Calculated properties

r²SCAN+rVV10 gives Tl2PbW2O8 (space group R-3m, No. 166) a formation energy of -1.89 eV per atom.

HSE06 predicts that monoclinic aluminum niobate has a calculated least direct gap of 4.91 eV.

r²SCAN+rVV10 gives NaCeBr5 (space group I-4) a formation energy of -1.69 eV per atom.

r2SCAN predicts that Cs2AuCl4 (space group P-1, No. 2) has a spin polarisation of the current, negative for the minority spin of 0.0 %, a lowest plasma frequency of any direction of 0.04 eV, a highest plasma frequency in r2SCAN of 4.13 eV, a resistivity times mean free path of 89.7 10⁻¹⁶ Ω m², a resistivity times mean free path, along the best axis of 30.0 10⁻¹⁶ Ω m² and a root-mean-square Fermi velocity of 10.43 10⁵ m/s.